Computed values

| Compound | Symmetry | System | Method | Result |
|---|---|---|---|---|
| Ba2Y2O5 | C2/m | -4.5% uniaxial strain along [100] | ωB97X | computed energy gap 9.1 eV |
| Co2Ni4Pt3 | C2/m | - | SOGGA11 | density of states N(E) averaged over approximately E_F ± 0.4 eV 1.376 states/eV per atom; spin polarisation near the Fermi level -65.00 %; max. atomic spin moment m_s 1.918 μ_B; formation energy referenced to the P-3m1 phases of Ni2Pt and Co2Pt -9.135 meV/atom |